First-principles data

compound, symmetry, theory, result
Zn3GeS4, Pmm2, N12, volume 21.0 Å³ per atom
BiSbTe, No. 62, PET-MAD-S 1.6 (machine-learned potential), bulk modulus 22 GPa